Calculated properties

SrAg₂GeTe₄ in I222 by r2SCAN+rVV10 → ω_p 0.94 eV, root-mean-square Fermi velocity 4.35 ×10⁵ m/s, ρλ 261 ×10⁻¹⁶ Ω m², minimum plasma frequency 0.74 eV, largest principal value of ω_p 1.10 eV, resistivity–mean free path product along the best axis 206 ×10⁻¹⁶ Ω m²
Sn₂TeSe₂ in R3̄m by r2SCAN+rVV10 → electronic density of states N(E_F) with SO coupling 0.44 per eV per atom
SrNi₂Sn₂O₇ in I4/mmm by r2SCAN+U → EFG V_zz (Sr) -2.55 ×10²¹ V/m², electric field gradient asymmetry η at the strontium nucleus 0.01, magnitude of the Sr quadrupole coupling constant 18.8 MHz, highest-frequency Sr NQR line 3.14 MHz, EFG V_zz (Ni) 2.16 ×10²¹ V/m², electric field gradient asymmetry η at the nickel nucleus 0.01
MgSnTe₂ in R3̄m by r2SCAN+rVV10 → EFG V_zz (Te) 3.54 ×10²¹ V/m², electric field gradient asymmetry η at the tellurium nucleus 0.00